DFT results

Compound; Space group; Theory; Remark; Energy of mixing from InGa2Sc3N6 and InGa2Y3N6 in the Amm2 structure [meV/atom]
Sc2YGa2InN6; Amm2; r²SCAN; doubtful: the cell and its end members may not have kept one structure; 13.31